According to r2SCAN+D3(BJ), a neutral Al interstitial in GaAl2As3 [P3m1] (36-atom cell) has a calculated maximum bandgap in the neighbourhood of the Fermi energy of 0.399 eV and a calculated energy separation between the highest filled and lowest empty states of 0.000 eV.

According to AM05, substitutional platinum on the iron site (PtFe) (next to 4 Co, 6 Fe and 4 Ni) in Co2Fe3Ni [P4/mmm] (8.33% Pt) has a density of states N(E) averaged over approximately E_F ± 0.4 eV of 0.952 states/eV per atom, a spin polarisation near the Fermi level of -64.80 %, a M_tot per cell of 46.99 μ_B and a largest on-site spin moment of 2.811 μ_B.

At the MACE-MPA-0 (machine-learned potential) level, Mg2Zn(001) [C2/m] (21.3 Å film) shows a surface energy γ of 0.68 J/m2.

According to vdW-DF, GaAlN2 [P3m1] (remark: doubtful: it includes the strain energy of another functional's geometry) has a ΔE_f of -1.10 eV per atom.

At the DFT-PBE level, AgAl3(110) [P2/c] (14.3 Å film) shows a density of states N(E) averaged over approximately E_F ± 0.2 eV of 0.330 states/eV per atom.

At the DFT-PBEsol level, ordered LiGa0.5Al0.5O2(010) [C2/m] (7.1 Å film) shows an E_vac − E_CBM of 3.15 eV.

Measurements on InP (F-43m) find an ionisation energy of 5.7 eV (sum of gap and electron affinity). According to revPBE+D3(BJ), wurtzite indium phosphide(10-10) (7.3 Å film) has a VBM depth below vacuum of 5.09 eV.

At the DFT-r2SCAN level, substitutional gallium on the silicon site (GaSi) (site 1 of 4) in silica [P1] (1 in 8) shows a M_tot per cell of 1 μ_B and a largest on-site spin moment of 0.230 μ_B.